DFT results

PBEsol gives orthorhombic Pca2₁ HfO2 (coherently strained (111) film, -1% biaxial, single ferroelectric domain, 1-axis long, 3-axis parallel to the fluorite-referenced polarization) (remark: not checked against measurements) an elastic stiffness constant C11 of 421 GPa, an elastic stiffness constant C22 of 408 GPa, an elastic stiffness constant C33 of 393 GPa, an elastic stiffness constant C23 of 138 GPa, an elastic stiffness constant C13 of 132 GPa and an elastic stiffness constant C12 of 170 GPa.

LDA gives Ba-doped polar orthorhombic Hf0.25Zr0.75O2 (Pca2₁) with Ba on 6.25% of cation sites and charge-compensating vacancies on 3.12% of O sites (no applied stress, random alloy modelled by one Zr23Hf7Ba2O62 SQS, single-domain, axis convention: 1 the longest axis, 3 parallel to P on the fluorite-referenced branch) (remark: not checked against measurements) an elastic stiffness constant C11 of 364 GPa, an elastic stiffness constant C22 of 321 GPa, an elastic stiffness constant C33 of 326 GPa, an elastic stiffness constant C23 of 106 GPa, an elastic stiffness constant C13 of 116 GPa and an elastic stiffness constant C12 of 141 GPa.

r²SCAN+rVV10 gives charge-compensated wurtzite Al0.75Sc0.25N with 2.08% of the cation sites and 2.08% of the N sites vacant (zero external stress, random alloy modelled by one Al35Sc12N47 SQS, no domain walls) an elastic stiffness constant C11 of 309 GPa, an elastic stiffness constant C12 of 146 GPa, an elastic stiffness constant C13 of 117 GPa, an elastic stiffness constant C33 of 209 GPa and an elastic stiffness constant C44 of 101 GPa.

LDA predicts that AlN (wurtzite), Mg content 16.7% and Hf content 16.7% of cation sites ((0001) film, -1% biaxial strain, one Al32Mg8Hf8N48 SQS, single-domain) (remark: not checked against measurements) has an elastic stiffness constant C11 of 315 GPa, an elastic stiffness constant C12 of 151 GPa, an elastic stiffness constant C13 of 128 GPa, an elastic stiffness constant C33 of 244 GPa and an elastic stiffness constant C44 of 89 GPa.

r2SCAN predicts that Y-doped polar orthorhombic HfO2 (Pca2₁) with Y on 6.25% of cation sites and charge-compensating vacancies on 1.56% of O sites ((001) thin film under +2% epitaxial strain, equal biaxial, one Hf30Y2O63 SQS supercell, single-domain, Cartesian 1 along the longest lattice vector of the polar cell, 3 along +P with fluorite as the zero of polarization) (remark: not checked against measurements) has an elastic stiffness constant C11 of 203 GPa, an elastic stiffness constant C22 of 360 GPa, an elastic stiffness constant C33 of 353 GPa, an elastic stiffness constant C23 of 105 GPa, an elastic stiffness constant C13 of 54 GPa and an elastic stiffness constant C12 of 59 GPa.

r2SCAN gives wurtzite AlN with Hf on 12.5% of the cation sites and compensating vacancies on 4.17% of the cation sites (stress-free, one quasi-random Al40Hf6N48 cell, single domain) (remark: not checked against measurements) an elastic stiffness constant C11 of 339 GPa, an elastic stiffness constant C12 of 138 GPa, an elastic stiffness constant C13 of 112 GPa, an elastic stiffness constant C33 of 264 GPa and an elastic stiffness constant C44 of 108 GPa.

LDA predicts that ZnO (wurtzite), Li content 8.33% and In content 8.33% of cation sites (zero external stress, random alloy modelled by one Zn40Li4In4O48 SQS, no domain walls) (remark: not checked against measurements; the gap is narrow, which makes responses unsure) has an elastic stiffness constant C11 of 196 GPa, an elastic stiffness constant C12 of 121 GPa, an elastic stiffness constant C13 of 103 GPa, an elastic stiffness constant C33 of 180 GPa and an elastic stiffness constant C44 of 35 GPa.

LDA gives Al,F-codoped polar orthorhombic HfO2 (Pca2₁) with Al on 3.12% of cation sites and F on 1.56% of anion sites (no applied stress, random alloy modelled by one Hf31AlO63F SQS, single-domain, axis convention: 1 the longest axis, 3 parallel to P on the fluorite-referenced branch) (remark: not checked against measurements) an elastic stiffness constant C11 of 407 GPa, an elastic stiffness constant C22 of 410 GPa, an elastic stiffness constant C33 of 401 GPa, an elastic stiffness constant C23 of 139 GPa, an elastic stiffness constant C13 of 126 GPa and an elastic stiffness constant C12 of 161 GPa.